First-principles data

| Formula | Space group | Case | Method | Energy relative to the unstrained structure [meV/atom] | Average of the two in-plane principal stresses (tension taken as positive) [GPa] |
|---|---|---|---|---|---|
| Fe3CoNi | Fmm2 | -1.2% equibiaxial strain in (100) | PET-OMat-S (machine-learned potential) | 1.120 | -1.167 |